Simulation summary

Calculations on an O vacancy with added 2 F near the interface of SiO2 on Si(001) (model 3) (Si side of interface 1, d = 0.3 Å) with HSE (remark: one site in one model) yield a net spin moment (charge state +2) of 0.00 μB.

Calculations on a C atom (in C5HF6O2; bonded to 3 F and C; one of 2 alike) of reacted hexafluoroacetylacetone (enol) (split into C5HF6O2 (on Hf) and H (on O)) on OH-terminated m-HfO<sub>2</sub>(001) (7.6 bridging OH nm⁻²) (adsorbate coverage of 0.95 per nm²) with HSE06 ΔSCF on r²SCAN+rVV10 geometries (remark: not checked against measurements; other products may be lower) yield a core-level C 1s binding-energy shift (relative to C bonded to 3 F and C in gaseous Hhfac, a mean over 2 such atoms) of -1.58 eV.

With rev-vdW-DF2, we obtain for the CH<sub>2</sub>CHCH adsorbate on Rh(100) a shortest bond from adsorbate C to surface Rh of 2.01 Å, a shortest bond from adsorbate H to surface Rh of 1.90 Å, a longest C-H bond length within the adsorbate of 1.15 Å and a longest C-C bond length within the adsorbate of 1.45 Å.

Calculations on the second transition state in the aqueous cleavage of the Si-O bond of SiF-O at a corner of the prism Si6O9, on the edge between its two triangles, whose other corners bear H (a cluster model of SiO2) by HF2⁻ (3 further explicit waters, etchant at 1 mol/L, associative path; at this point: Si-F forms and H transfer) with B3LYP-D4/C-PCM yield a Si-O distance (bond to the leaving group) of 1.701 Å, a magnitude of the imaginary frequency of 126 cm-1, a Si-F distance (forming bond) of 2.215 Å and an angle between the forming bond and the bond to the leaving group of 178 degrees.

Calculations on the reaction cyclo[CH(SiH)CHCHCHCH]* → (Cp)* + SiH* on Si/Ti-terminated Ti<sub>5</sub>Si<sub>3</sub>(0001) with rev-vdW-DF2 (remark: not checked against measurements; the program warned about an electronic state) yield a reaction energy (each species adsorbed separately) of -1.15 eV.

With HISS, we obtain for an O vacancy near the interface of amorphous Al2O3 on amorphous SiO2 (6.1 Å into the amorphous SiO2 from interface 1, total charge 0, reaction: among the atoms of Si-Si + a free H atom, a step that forms Si-H) (remark: one path at one site in one model; not checked against measurements) a reaction energy (final less initial state) of -3.56 eV.

Calculations on defect complex of an oxygen vacancy and an added nitrogen atom near the a-HfO<sub>2</sub>/a-SiO<sub>2</sub> heterointerface (z = 1.2 Å into amorphous HfO<sub>2</sub>, with z = 0 at interface 1) with r²SCAN (remark: one site in one model; a metastable level in HSE06; the passivant doesn't stay bonded at the defect; a nearby site is lower; a lower state of another sort isn't counted; includes a wider rearrangement of the stack; an unsure charge correction; the same calculation in HSE06 missed its lab check) yield a transition level above valence band of amorphous HfO2 (+5/+4) of 1.24 eV.

Calculations on Zr migration by the vacancy mechanism in Mo3Al in Pm-3n (on Mo's site, paired with a vacancy of Mo) with r²SCAN (remark: not checked against measurements) yield a solute-vacancy binding energy (positive if they attract) of 0.72 eV.